Q: What does GW (G0W0@PBEsol) give for BN in Fmm2?
A: The computed band gap is 5.02 eV.
Experiment gives BN (phase not stated) a band gap of 6.4 eV (300 K, indirect).

Q: What does optB86b-vdW give for Mo₂NbCN₂ in I4mm?
A: The computed band gap is 0.00 eV.